compound  space group  case  method  remark  substitution energy E_sub [eV]
tetragonal Ba2IrO4  I4/mmm  lutetium-on-barium substitution (Lu(Ba)), 1 in 10  HSE06  -  -1.7
tetragonal Al2Ti  I41/amd  tin-on-titanium substitution (Sn(Ti)), 1 in 8  PBEsol  -  2.5
A15 AuTa3  -  cobalt-on-gold substitution (Co(Au)), 1 in 8  HSE06  -  0.6
orthorhombic PtSiTi  Pnma  niobium-on-titanium substitution (Nb(Ti)), 1 in 8  AM05  doubtful: it includes the strain energy of another functional's geometry  0.6
cubic Fe13Ge3  Pm-3m  cobalt-on-germanium substitution (Co(Ge)), 1 in 6  MACE-MPA-0 (machine-learned potential)  -  0.5
tetragonal Au2PbYb2  P4/mbm  arsenic-on-lead substitution (As(Pb)), 1 in 6  HSE06  doubtful  -0.2
Mg2YBiO6  R3  Sb substituting for Bi, 1 in 4  HSE06  doubtful: it includes the strain energy of another functional's geometry  -2.6
scheelite O4ScV  -  nickel-on-vanadium substitution (Ni(V)), 1 in 4  SCAN+rVV10  doubtful: it includes the strain energy of another functional's geometry  9.1
monoclinic As4Hf2Ni2Pt2Ti  Pm  cobalt-on-nickel substitution (Co(Ni)) (9-fold site), 1 in 6  MACE-MPA-0 (machine-learned potential)  -  0.0
Ti3Al2  R-3m  Ta substituting for Ti (next to 6 Al and 8 Ti), 1 in 21  PBEsol  -  0.4
monoclinic P3W2  C2/m  selenium-on-phosphorus substitution (Se(P)) (site 1 of 3), 1 in 18  PBEsol  -  0.5
orthorhombic AgGe4Ni3Y2  C222  aluminum-on-germanium substitution (Al(Ge)) (site 2 of 3), 1 in 12  LDA  doubtful: it includes the strain energy of another functional's geometry  -0.1
orthorhombic AlCu3Ni4  Pmm2  tin-on-aluminum substitution (Sn(Al)), 1 in 4  HSE06  -  1.5
CuBC4N4  P-43m  Al substituting for N, 1 in 16  PET-OMat-S (machine-learned potential)  -  4.9
CuAl7  P4/mmm  Co substituting for Cu, 1 in 4  HSE06  doubtful: it includes the strain energy of another functional's geometry  0.0
mitrofanovite Pt3Te4  R-3m  N substituting for Te (site 2 of 2), 1 in 16  LDA  doubtful: it includes the strain energy of another functional's geometry  3.1